PBEsol+DMFT at 600 K with a fixed double counting, paramagnetic run on Co3RhN (space group Pm-3m), double counting: fixed, kelvin: 600 finished: PM-state E_gap (DMFT) = 0.0 eV, effective mass enhancement from dynamical mean-field theory = 2.1, DMFT Sommerfeld coefficient per mole of formula units = 60.4 mJ/(mol K²), maximum persistent local moment μ_loc (one Cartesian component, paramagnetic DMFT) = 0.8 μ_B, largest single-axis instantaneous local moment from dynamical mean-field theory = 1.64 μ_B
r²SCAN+rVV10 run on RbKSiS₃ (space group C2/m) finished: theoretical band-gap energy = 3.15 eV
HSE06 with spin-orbit coupling run on LaBi₂Te₂I₅ (space group Pm) finished: HSE06 conduction-band-edge Rashba constant = 2.73 eV Å, uniaxial spin fraction at the CB edge (HSE06) = 51 %, overall single-axis fraction of the CBM spin texture (HSE06) = 50 %, valley splitting energy at the top of the valence band with the HSE06 hybrid functional = 0.000 meV, HSE06+SOC band gap indirectness (E_dir − Eg) = 0.03 eV
r2SCAN meta-GGA run on Ca₃B₂N₄ (space group R-3) finished: ε_inf = 4.04, lowest optical phonon frequency = 59 1/cm, maximum zone-center phonon frequency with LO-TO splitting = 1804 1/cm, inverse effective dielectric constant (1/ε∞ − 1/ε_0) = 0.177